DFT results

wurtzite GaN co-doped with Zn (4.17% of cation sites) and Hf (4.17% of cation sites), stress-free, one quasi-random Ga44Zn2Hf2N48 cell, lowest unconstrained path found for polarization reversal in 48 formula units
functional: r2SCAN+rVV10
transition-state volume per cation: 23.54 Å³
(c/a)_TS: 1.642
computed band-gap energy (at the transition state): 2.05 eV

polar orthorhombic (Pca21) Hf0.5Zr0.5O2 with Ga on 6.25% of the cation sites and Ta on 6.25% of the cation sites, stress-free, one quasi-random Hf14Zr14Ga2Ta2O64 cell, uniform polarization reversal with the polar and spacer layers swapping roles
functional: r2SCAN+rVV10
remark: another path to the same state is lower
transition-state volume per cation: 35.10 Å³
computed band-gap energy (at the transition state): 4.54 eV